Formula & Space group & Method & Incompressibility [GPa] \\
\hline
tetragonal BaZn$_{2}$Ga$_{6}$ & P4/mmm, tetragonal & r2SCAN meta-GGA & 56 \\
rhombohedral LaY$_{4}$Se$_{5}$ & R-3m, rhombohedral & r2SCAN meta-GGA & 81 \\